{"compound": "substitutional nitrogen (N_O) near the interface in an amorphous HfO2-on-InGaZn4O7 stack, both layers amorphous", "system": "site with 1 Ga, 1 In and 2 Zn neighbors in amorphous InGaZn4O7, 6.5 Å away from interface 2", "method": "hybrid DFT (HSE06)", "remark": "one site in one model; a metastable level; this method missed its lab check; includes rebonding", "E − EV of amorphous InGaZn4O7 for the vertical 0 → -1 transition [eV]": 2.79, "reorganization energy in the final charge state, q = 0 → -1 [eV]": 1.37, "E − EV of amorphous InGaZn4O7 for the vertical -1 → 0 transition [eV]": 0.43, "reorganization energy in the final charge state, q = -1 → 0 [eV]": 0.98, "ΔQ (0/-1) [amu^½ Å]": 9.4}